compound	case	functional	remark	resistance-area product [fΩ m²]	mean electron reflection probability [%]	Landauer conductance per unit area [×10¹⁵ S/m²]
the Σ57 (445)[1-10] symmetric tilt grain boundary in fcc Rh	-	r2SCAN + Landauer transport	this method missed its lab check	0.235	34.3	1.460
the Σ51 (551)[1-10] symmetric tilt grain boundary in CsCl-type RuAl	-	LAK + Landauer transport	the same calculation in r2SCAN missed its lab check on pure metals' clean boundaries	0.543	42.6	0.7843
the fcc Ir(111) / 6.9 F atoms per nm² / fcc Ir(111) junction	listed from the bottom up, close-packed rows parallel, the two leads aligned	PBEsol + Landauer transport	the same calculation in r2SCAN missed its lab check on sharp joins of pure metals; an idealized interface; a lower structure may exist	0.789	59.9	0.7596
the Σ21 (4-21)[11-2] symmetric tilt grain boundary in bcc Mo	-	r2SCAN + Landauer transport	this method missed its lab check; may not be converged	0.964	53.8	0.5581
fcc Cu(001)/N (7 atoms/nm²)/fcc Cu(001) interface	sequence from the lowest layer up, close-packed atomic rows parallel to each other	LAK + Landauer transport	the same calculation in r2SCAN missed its lab check on sharp joins of pure metals; an idealized interface	1.21	57.2	0.4740